Simulation summary

DD-PBE0 on HSE06 geometries predicts that C on the Al site adjacent to N on the O site in α-Al2O3 (charge +1, spin 1/2, about C1 symmetry, nucleus: Al with 5 O at 1.76 to 2.06 Å and 1 N at 2.13 Å, 2.13 Å from the atom with the most spin) (remark: this charge is never the stable one) has a ²⁷Al nuclear quadrupole coupling constant (NQCC) of -6.55 MHz and a Voronoi spin population of the atom of -0.005 electrons.
PBEsol on HSE06 geometries gives O on the N site in wurtzite AlN (charge 0, spin 1/2, about Cs symmetry, nucleus: Al with 3 N at 1.88 to 1.94 Å and 1 O at 2.03 Å, with the most spin, mean of 2 alike) (remark: this charge is never the stable one) a ²⁷Al nuclear quadrupole coupling constant (NQCC) of 9.11 MHz and a Voronoi spin population of the atom of 0.160 electrons.